{"compound": "TaN (tantalum nitride)", "space_group": "P-6m2", "system": "solute Ir atoms, rich limits set by the pure elements or spontaneous vacancies, ignoring other compounds", "method": "PBEsol on r2SCAN geometries", "remark": "the same calculation in r2SCAN missed its lab check; may not be converged with the cell's size; this route is in doubt", "equilibrium activation energy of diffusion by Ta vacancies, from its most stable site (Ta-rich) [eV]": 6.11, "equilibrium activation energy of diffusion by Ta vacancies, from its most stable site (N-rich) [eV]": 3.44}
{"compound": "TaC (tantalum carbide)", "space_group": "Fm-3m", "system": "solute Cd atoms, rich limits set by the pure elements or spontaneous vacancies, ignoring other compounds", "method": "RPBE on r2SCAN geometries", "remark": "the same calculation in r2SCAN missed its lab check; this route is in doubt", "equilibrium activation energy of diffusion by Ta vacancies, from its most stable site (Ta-rich) [eV]": 7.50, "equilibrium activation energy of diffusion by Ta vacancies, from its most stable site (C-rich) [eV]": 7.09}